Q: What does optB86b-vdW give for monoclinic thallium tetrachloroaurate in C2/c?
A: The density is 5.46 g/cm³ and the energy above competing phases is -62 meV/atom.

Task: estimate the r2SCAN result for orthorhombic Er2NiSn6 in Cmmm.
Answer: density 8.59 g/cm³, energy above competing phases -14 meV/atom and states at Fermi level 0.30 per eV per atom

Task: estimate the r2SCAN result for NaVO3 in Pc.
Answer: density 3.58 g/cm³, energy above competing phases 65 meV/atom and cohesive energy 5.29 eV/atom
When NaVO3 (β, metamunirite, Pnma) is measured, the density is 2.92 g/cm³ (calculated from unit cell, X-ray).

Task: estimate the r2SCAN+rVV10 result for CsLi2BaCl5 in P4/mmm.
Answer: density 3.24 g/cm³, energy above competing phases 4 meV/atom and cohesive energy 3.89 eV/atom